First-principles data

LAK on r²SCAN geometries predicts that an O atom (neighbours Zn at 1.92 Å (which has 3 O), In at 2.12 Å (5 O), In at 2.22 Å (5 O), In at 2.33 Å (6 O); 2.38 Å from the defect) at an O vacancy holding two H (charge +1; as two H on metals; the missing O was bonded to 2 In and 2 Zn; nearest metals In at 2.0 Å, In at 2.2 Å, Zn at 2.2 Å, Zn at 2.3 Å and Ga at 3.4 Å) in low-density a-InGaZnO4 (ρ = 5.24 g/cm³) (remark: a learned potential made the glass; this form is never the stable one in HSE06) has an isotropic ¹⁷O hyperfine coupling of -40.9 MHz, a principal ¹⁷O hyperfine value (smallest in size) of -18.8 MHz, a principal ¹⁷O hyperfine value (middle in size) of -19.2 MHz and a principal ¹⁷O hyperfine value (largest in size) of -84.8 MHz.